Simulation summary

* Ti3Si5C8 (Pm), neutral vacant silicon site (site 5 of 5), 32-site supercell, all Δμ = 0 relative to the elemental phases: PBEsol (remark: doubtful: the cell, or its vacuum, may be too small for this result) ΔEf 6.51 eV
* TiFe2Co5 (I4/mmm): PBEsol net magnetic moment μ 1.38 Bohr magnetons per atom
* Pt3Au (Pmmm), neutral Pt vacancy (next to 4 Au and 8 Pt), 32-atom cell: PBEsol density of electronic states g(E) within roughly 0.4 eV on either side of the Fermi level 1.253 states/eV per atom
* SrLa4Se5(110) slab (I4/mmm), 9.1 Å thick layer: r2SCAN density of electronic states g(E) within roughly 0.2 eV on either side of the Fermi level 0.472 states/eV per atom
* Sr2OPo(001) slab (P4/nmm), 9.5 Å thick layer: HISS calculated smallest direct gap 3.146 eV
* ordered Rb2S0.5Se0.5(101) slab (P4/mmm), 9.0 Å thick layer: HSE06 calculated bandgap energy 2.49 eV
* Hf3ZrNi4Ga2Sb2 (C2): LDA calculated bandgap energy 0.53 eV
* Cs2TeCl4I2 (I4/mmm): PET-OMat-S (machine-learned potential) average volume per atom 40.5 A^3/atom
* Ca3Zn(010) slab (Pnma), 5.0 Å thick layer: MACE-MPA-0 (machine-learned potential) γ_surf 0.47 J/m²
* Rb3PdF5 (P4/mbm), bromine-on-fluorine substitution (next to 4 Rb), 1/20 substitution: SevenNet-0+D3(BJ) (machine-learned potential) substitution energy E_sub 1.94 eV
* TiNbCo5Al (P4/mmm): PBEsol density of electronic states g(E) within roughly 0.4 eV on either side of the Fermi level 0.618 states/eV per atom, DOS spin polarization near EF -20.19 %, maximum site-projected spin moment 0.493 μB
* Ca2InBi5 (I4/mmm), neutral calcium on the indium site, 32-atom host supercell: GAM density of electronic states g(E) within roughly 0.4 eV on either side of the Fermi level 0.536 states/eV per atom